When the band of the antisymmetric C-H stretch of CH3 bonded to C (2 modes per cell) at the reacting site before the step O-H* + O-Si(nPr)Cl2* → (O)2Si(nPr)Cl* + HCl (earlier: Si(nPr)Cl3 binds at O-H and loses Cl as HCl) on a-SiO2 (4.1 OH/nm²) (1.5 nm² surface cell) is calculated with DFT-PBEsol (remark: not checked against measurements; one small patch, and a learned potential made the glass; rough, from few k-points), the infrared intensity per cell, sum of the two in-plane polarizations is 26 km/mol.